First-principles data

substitutional Zn on Si sites at the (011) twin boundary of MnP-type NiSi, one solute atom per 0.66 nm²; RPBE (remark: not checked against measurements); energy change on moving the solute from a substitutional site in bulk NiSi to the most stable segregation site 0.08 eV